DFT results

WC gives the (0001) AgLi3 surface in P6_3/mmc, #194 (11.6 Å thick film) an electron work function of 3.03 eV.
PBE+D3(BJ) predicts that a neutral F vacancy in Li4NF in I41/a (24-atom cell) has a total spin moment m_s of the cell of 1 μB and a max. atomic spin moment m_s of 0.029 μB.
WC predicts that a two-dimensional (2D) nanosheet of HfS3Se3Sn2 (remark: doubtful) has an E_vac − E_CBM of 5.53 eV.
PBE+D3(BJ) predicts that a neutral Se vacancy (V_Se) (site 4 of 4) in S2Se4Sn3 in P3m1, #156 (36-site supercell) has an average outward relaxation of the first-neighbor shell around the defect of 0.010 Å and a maximum host-atom displacement of 0.642 Å.
PBE gives Na at the Mg position (Na_Mg) (site 1 of 2) in Mg2S4Sn in Pnma, #62 (sublattice concentration 1/8) an energy of substitution of 2.24 eV.
SevenNet-l3i5 (machine-learned potential) gives the (001) CoFe surface in Imma, #74 (11.9 Å thick film) a surface energy σ of 2.62 J/m².
PBE+D3(BJ) gives NiO4Pt in C2/m, #12 a unit-cell edge length a of 8.897 Å, a b-axis lattice constant of 2.996 Å, a c of 5.168 Å, a D_calc of 7.843 g/cc, an average nearest-neighbor distance ⟨d_NN⟩ of 1.926 Å and a cell angle beta (conventional cell) of 102.4 °.
LDA predicts that a film, in (111) orientation, of gold (Au) (around 12 angstroms thick, outermost gold swapped out for copper) has an average DOS within approximately ±0.2 eV of the Fermi level of 0.307 states/eV per atom.
PET-OMat-S (machine-learned potential) predicts that Si3Ge2C3 in Fmm2 has a heat of formation of 0.28 eV atom⁻¹.
PBEsol predicts that the (001) CN2NbTi2 surface in Immm, #71 (13.7 Å thick film) has a surface energy σ of 2.68 J/m².
PBE gives C at the N position (C_N) in Al3GaN4 in P-43m, #215 (doped with 25% carbon) a total spin moment m_s of the cell of 0.994 μB and a max. atomic spin moment m_s of 0.449 μB.
PBEsol predicts that N3Sc2Y in I4/mmm, #139 (remark: doubtful) has a second-order elastic constant C44 of 144.4 GPa, a Poisson's ratio (Hill) of 0.198, a longitudinal wave velocity of the polycrystalline aggregate of 8.781 km/s, a transverse sound velocity v_t of the polycrystalline aggregate of 5.386 km/s and a Debye temperature from elastic constants of 766.8 K.